Ga solute in NiSi (space group #62) (chemical potentials bounded by the elemental phases or spontaneous vacancy formation, competing compounds not considered) was studied in DFT (r2SCAN) (remark: this method missed its lab check; this route is in doubt), where its equilibrium activation energy for diffusion by the Si vacancy mechanism, relative to its most stable site (Ni-rich limit) equals 2.23 eV and its equilibrium activation energy Q for diffusion via Si vacancies in the Si-rich limit, measured from its lowest-energy site equals 3.18 eV.
Pt solute in CoSi2 (space group #225) (chemical potentials bounded by the elemental phases or spontaneous vacancy formation, competing compounds not considered) was studied in PBEsol on r2SCAN geometries (remark: the same calculation in r2SCAN missed its lab check; this route is in doubt), where its equilibrium activation energy for diffusion by the Si vacancy mechanism, relative to its most stable site (Co-rich limit) equals 3.53 eV and its equilibrium activation energy Q for diffusion via Si vacancies in the Si-rich limit, measured from its lowest-energy site equals 6.25 eV.
Within PBEsol on r2SCAN geometries, Cu solute in TaSi2 (space group #180) (chemical potentials bounded by the elemental phases or spontaneous vacancy formation, competing compounds not considered) (remark: the same calculation in r2SCAN missed its lab check) is found to have an equilibrium activation energy for diffusion by the Si vacancy mechanism, relative to its most stable site (Ta-rich limit) of 2.61 eV and an equilibrium activation energy Q for diffusion via Si vacancies in the Si-rich limit, measured from its lowest-energy site of 3.49 eV.
Au solute in TiSi2 (space group #70) (chemical potentials bounded by the elemental phases or spontaneous vacancy formation, competing compounds not considered) was studied in optB86b-vdW on r2SCAN geometries (remark: the same calculation in r2SCAN missed its lab check), where its equilibrium activation energy for diffusion by the Si vacancy mechanism, relative to its most stable site (Ti-rich limit) equals 2.06 eV and its equilibrium activation energy Q for diffusion via Si vacancies in the Si-rich limit, measured from its lowest-energy site equals 3.22 eV.